Calculated properties

Calculations on InGaAsSb [P4mm] (+0.75% biaxial strain in the (001) plane) with optPBE-vdW yield a volume of 27.8 Å³ per atom.
Calculations on Ta2ZrTiSi2 [C2/m] with r²SCAN+rVV10 yield a volume of 16.4 Å³ per atom.
With GFN1-xTB (tight binding), we obtain for In4P2AsSb [P3m1] (-3% biaxial strain in the (0001) plane) a volume of 27.6 Å³ per atom.
With SevenNet-0+D3(BJ) (machine-learned potential), we obtain for Cs3F2Br [P-3m1] a volume of 33.2 Å³ per atom.